DFT results

[DFT (LDA)] tetragonal TaWCo6 in P4/mmm, -0.8% equibiaxial strain in (001): calculated E_g = 0.00 eV
[HSE06@PBE] tetragonal bismuthyl iodide in P4/nmm, +1.6% equibiaxial strain in (001): calculated E_g = 2.19 eV; vs experimental value: unstrained BiOI (P4/nmm): band gap 1.76 eV
[DFT-r2SCAN] beta-iron tetraphosphide: calculated E_g = 1.18 eV; vs experimental value: FeP4 (monoclinic, P21/c): band gap 0.32 eV (300 K, thermal gap, twice the resistivity activation energy, resistivity vs temperature)
[PBE+U+D3] rhombohedral CuSbC2O6 in R-3: calculated E_g = 1.58 eV